Computed values

RuNiCuAl2(100) (I4mm) (7.4 Å film) was studied in r2SCAN, where its mean nearest-neighbour distance equals 2.454 angstrom, its film thickness t from the outermost nuclear positions equals 5.870 angstrom and its smallest interatomic separation equals 2.382 angstrom.
Within PBEsol, a slab model of the (111) surface of VRu3 (about 9 Å thick, with Zn for the outermost Ru) is found to have a mean nearest-neighbour distance of 2.496 angstrom, a thickness t measured between outermost atomic centres of 6.664 angstrom and a substituent–host nearest-neighbor distance in the film of 2.697 angstrom.
BiIn3Se6(010) (P2_1/m) (4.1 Å film) was studied in r2SCAN, where its mean nearest-neighbour distance equals 2.572 angstrom, its film thickness t from the outermost nuclear positions equals 4.249 angstrom and its smallest interatomic separation equals 2.455 angstrom.
MgRhSi2(010) (Cmcm) (4.5 Å film) was studied in r2SCAN, where its mean nearest-neighbour distance equals 2.542 angstrom, its film thickness t from the outermost nuclear positions equals 3.211 angstrom and its smallest interatomic separation equals 2.461 angstrom.